Computed values

## bare Cu(111) vs. a-SiO2 (4.1 OH/nm²), initial uptake of HfCl4 after the inhibitor 2,2,6,6-tetramethyl-3,5-heptanedione (enol) (100 Pa; a full layer wherever it stays), P_prec = 10 Pa
transition-state theory on rev-vdW-DF2//r²SCAN+rVV10 (no better than guessing on published processes) results
remark: this method missed its lab check on sticking probabilities; first steps on ideal surfaces, not a film's selectivity; one patch of a glass that a learned potential made; the limits are for a further step that takes 1 s or no time; the slab has a lower form; this approach missed its lab check on selectivity; uptake on Cu(111) may be too high; uptake on SiO2 is rough
lower limit of log10 of the uptake rate on Cu(111) over that on SiO2 (150 °C): -8.7
lower limit of log10 of the uptake rate on Cu(111) over that on SiO2 (250 °C): -9.8
lower limit of log10 of the uptake rate on Cu(111) over that on SiO2 (350 °C): -10.1
upper limit of log10 of the uptake rate on Cu(111) over that on SiO2 (150 °C): 0.1
upper limit of log10 of the uptake rate on Cu(111) over that on SiO2 (250 °C): 0.4
upper limit of log10 of the uptake rate on Cu(111) over that on SiO2 (350 °C): 0.9